First-principles data

When BaSrCu₂O₄ (Amm2) is calculated with r2SCAN+U, the EFG Vzz (Ba) is -6.25 ×10²¹ V/m², the ηQ(Ba) is 0.79, the size of the Ba NMR quadrupolar coupling CQ is 35.7 MHz, the highest Ba NQR frequency is 19.6 MHz, the EFG Vzz (Sr) is 3.62 ×10²¹ V/m² and the ηQ(Sr) is 0.53. When Ca2Ni6As5 (I4/mmm) is calculated with r2SCAN, the EFG Vzz (Ca) is -0.54 ×10²¹ V/m², the ηQ(Ca) is 0.00, the size of the Ca NMR quadrupolar coupling CQ is 0.535 MHz and the highest Ca NQR frequency is 0.115 MHz.